First-principles data

Formula  Space group  Case  Method  Remark  Result
Ir₆Cu₆Al₁₁Ga  Cm  far configuration  r2SCAN meta-GGA  doubtful: the cells may differ in a second way, such as a distortion that only some of them made, so their differences needn't come from the stated change  interaction energy of the pair (negative for attraction) 0.008 eV
Sc₄SiPS₂  I-4m2  -  HSE06 hybrid DFT  -  calculated band gap 0.00 eV
PbCO₂Cl (110)  C2/m  thickness t = 12.4 Å  HSE06 hybrid DFT  -  mean distance to the nearest neighbour 1.775 Å; distance between the film's outermost nuclei 11.23 Å; shortest distance between two atoms 1.240 Å
ZrNi₂Cu (100)  I4/mmm  thickness t = 3.8 Å  HSE03+SOC  -  density of states within about 0.2 eV of the Fermi level 0.722 states/eV per atom